Crystal & Space group & System & Theory & Remark & Substitution energy E$_{sub}$ [eV] \\
\hline
monoclinic Zn$_{2}$WO$_{4}$ & C2/c & In$_{\mathrm{Zn}}$, 1 in 8 & r2SCAN meta-GGA & - & 0.63 \\
orthorhombic Ta$_{2}$NbVO$_{10}$ & Amm2 & Ti$_{\mathrm{Ta}}$ (site 1 of 2), 1 in 4 & HSE06 hybrid DFT & doubtful: it includes the strain energy of another functional's geometry & 2.41 \\
tetragonal Rh$_{3}$Cu & I4/mmm & Ag$_{\mathrm{Cu}}$, 1 in 8 & MACE-MPA-0 (machine-learned potential) & - & 0.95 \\
orthorhombic Ta$_{3}$Ir$_{5}$ & Cmmm & Ni$_{\mathrm{Ir}}$ (site 1 of 3), 1 in 20 & HSE06 hybrid DFT & - & 0.85 \\
orthorhombic CaSn$_{2}$O$_{4}$ & Imma & Ge$_{\mathrm{Sn}}$ (6-fold site), 1 in 8 & rSCAN & doubtful: it includes the strain energy of another functional's geometry & 0.16 \\
trigonal Cu$_{2}$In$_{3}$ & P$\bar{3}$m1 & Sn$_{\mathrm{In}}$ (11-fold site), 1 in 18 & r2SCAN meta-GGA & - & 0.34 \\
tetragonal Ag$_{3}$SnSe$_{4}$ & I$\bar{4}$2m & Cu$_{\mathrm{Ag}}$ (site 2 of 2), 1 in 12 & N12 & - & -0.26 \\
1T-PtSe2 & P-3m1 & Na substituting for Pt, 1 in 18 & rVV10 & - & 0.50 \\